formula & symmetry & method & average volume per atom [Å³/atom] \\
\hline
NaMg2F5 & Cmcm & DFT-r2SCAN & 13 \\
Rh$_{12}$Dy$_{2}$As$_{7}$ & P$\bar{3}$, No. 147 & DFT-r2SCAN & 16 \\